| crystal | space group | case | functional | Ge acceptor level above the valence band maximum [eV] | trap depth of the deepest defect level, relative to the nearest band edge [eV] |
|---|---|---|---|---|---|
| AlBeAsTe | No. 29 | substitutional Ge impurity at the As site | r2SCAN, against HSE06's band edges | 0.31 | 0.31 |